First-principles data

Crystal; Symmetry; Method; Absorption cross section per unit volume of a small sphere in water from 400 to 700 nm [μm²/μm³]; Absorption cross section per unit volume of a small sphere in water from 700 to 1350 nm [μm²/μm³]
La2Ni5Si4; Fmmm; r2SCAN; 18; 8.7
WNiSi; Pnma; r2SCAN; 12; 5.2
Y3Ga2; P4/mbm; r2SCAN; 26; 5.3
Nd2MgNi2; P4/mbm; r2SCAN; 16; 4.5